α-quartz silicon(IV) oxide, $\mathrm{H_{i}}$–$\mathrm{V_{Si}}$ complex, net spin moment: 1 μB for charge -2, 0 μB for charge -3, metastable defect configuration for charge -3 | HSE06 (remark: one charge is never the lowest (negative U); an unsure charge correction; the carrier changes its orbital on the way; one vibration describes it poorly; such barriers missed their lab check, and real ones can be far lower) | ΔE$_{b}$ for electron capture, q = -2 (classical, from potential energy curves along the configuration coordinate) 0.03 eV | electron capture barrier from Marcus theory (initial charge state -2) 0.02 eV
diamond cubic elemental silicon, point defect $\mathrm{C_{i}}$, net magnetization 1 μB (q = +1), 0 μB (q = 0) | r2SCAN (remark: from an extrapolated curve; such barriers missed their lab check, and real ones can be far lower) | classical hole-capture energy barrier from the crossing of the configuration-coordinate curves, initial charge 0 0.01 eV
α-aluminium oxide, $\mathrm{H_{i}}$–$\mathrm{C_{O}}$ complex, net magnetization 0 μB (q = +1), 1 μB (q = 0) | HISS (remark: a lower electronic state was found; one vibration describes it poorly; from an extrapolated curve; such barriers missed their lab check, and real ones can be far lower) | ΔE$_{b}$ for electron capture, q = +1 (classical, from potential energy curves along the configuration coordinate) 0.10 eV
rutile tin(IV) oxide, point defect $\mathrm{Rh_{Sn}}$, net magnetization 1 μB (q = 0), 0 μB (q = -1) | HSE06 (remark: such barriers missed their lab check, and real ones can be far lower) | ΔE$_{b}$ for electron capture, q = 0 (classical, from potential energy curves along the configuration coordinate) 0.00 eV | electron capture barrier from Marcus theory (initial charge state 0) 0.00 eV | classical hole-capture energy barrier from the crossing of the configuration-coordinate curves, initial charge -1 0.88 eV | Marcus barrier height for hole trapping at the defect with charge -1 0.81 eV
wurtzite zinc monoxide (space group P6$_{3}$mc), point defect $\mathrm{Pb_{Zn}}$, net magnetization 0 μB (q = +2), 1 μB (q = +1) | HISS (remark: from an extrapolated curve; such barriers missed their lab check, and real ones can be far lower) | ΔE$_{b}$ for electron capture, q = +2 (classical, from potential energy curves along the configuration coordinate) 0.21 eV
alpha-quartz GeO2 (space group P3121), vacancy of O, net spin 1 μB at charge +1 and 0 μB at charge 0, in a metastable form at charge 0 | DD-r2SCAN (remark: one charge is never the lowest (negative U); such barriers missed their lab check, and real ones can be far lower) | ΔE$_{b}$ for electron capture, q = +1 (classical, from potential energy curves along the configuration coordinate) 0.35 eV | electron capture barrier from Marcus theory (initial charge state +1) 0.30 eV | Marcus barrier height for hole trapping at the defect with charge 0 2.23 eV
zinc-blende cadmium(II) telluride (space group F-43m), point defect $\mathrm{Ag_{Cd}}$, net magnetization 1 μB (q = 0), 0 μB (q = -1) | r2SCAN (remark: depends on the cell's size; from an extrapolated curve; such barriers missed their lab check, and real ones can be far lower) | classical hole-capture energy barrier from the crossing of the configuration-coordinate curves, initial charge -1 0.03 eV
cubic Y2O3 (space group Ia-3), Ge on Y's site, on the Y site with 6 O neighbours at a mean 2.28 Å, net spin 1 μB at charge -2 and 0 μB at charge -3 | DD-r2SCAN (remark: such barriers missed their lab check, and real ones can be far lower) | ΔE$_{b}$ for electron capture, q = -2 (classical, from potential energy curves along the configuration coordinate) 0.02 eV | electron capture barrier from Marcus theory (initial charge state -2) 0.02 eV
4H-carborundum (space group P6$_{3}$mc), defect pair of a C monovacancy and vanadium replacing Si, on the hexagonal site of C and the quasi-cubic site of Si, magnetic moment 0 μB at charge -1 and 1 μB at charge -2, metastable configuration at charge -1 | r2SCAN (remark: may be a broken-symmetry spin state; from an extrapolated curve; such barriers missed their lab check, and real ones can be far lower) | classical hole-capture energy barrier from the crossing of the configuration-coordinate curves, initial charge -2 2.13 eV
m-zirconium oxide, point defect $\mathrm{C_{i}}$, net magnetization 1 μB (q = +1), 0 μB (q = 0) | r2SCAN (remark: one charge is never the lowest (negative U); such barriers missed their lab check, and real ones can be far lower) | ΔE$_{b}$ for electron capture, q = +1 (classical, from potential energy curves along the configuration coordinate) 0.00 eV | electron capture barrier from Marcus theory (initial charge state +1) 0.00 eV
monoclinic hafnium dioxide (space group P2$_{1}$/c), $\mathrm{H_{i}}$–$\mathrm{Sn_{Hf}}$ complex, net spin moment: 0 μB for charge -1, 1 μB for charge -2, metastable defect configuration for charge -1 | DD-r2SCAN (remark: one charge is never the lowest (negative U); the pair isn't bound at some charges; from an extrapolated curve; such barriers missed their lab check, and real ones can be far lower) | ΔE$_{b}$ for electron capture, q = -1 (classical, from potential energy curves along the configuration coordinate) 0.00 eV | electron capture barrier from Marcus theory (initial charge state -1) 0.01 eV
rutile TiO2 (space group P42/mnm), Rh on Ti's site, net spin 3 μB at charge +2 and 2 μB at charge +1 | HISS (remark: the carrier changes its orbital on the way; depends on the cell's size; the host also self-traps holes; from an extrapolated curve; such barriers missed their lab check, and real ones can be far lower) | classical hole-capture energy barrier from the crossing of the configuration-coordinate curves, initial charge +1 0.11 eV | Marcus barrier height for hole trapping at the defect with charge +1 0.03 eV